DFT results

* MgO (magnesium oxide), diffusion of the Ni_Mg-v_Mg complex, path: the lowest for long-range travel, charge -2: HSE06 hybrid DFT (remark: a rival form or path lies close; not checked against measurements) activation volume for migration (positive when the barrier increases with pressure) 5.4 Å³
* 4H-SiC (space group P63mc), Al migration by the vacancy mechanism, path: the lowest for long-range travel within one plane, on Si's site, paired with a vacancy of Si, charge -1: HSE06 hybrid DFT (remark: a rival form or path lies close; the pair may not be bound; not checked against measurements) activation volume for migration (positive when the barrier increases with pressure) 10.9 Å³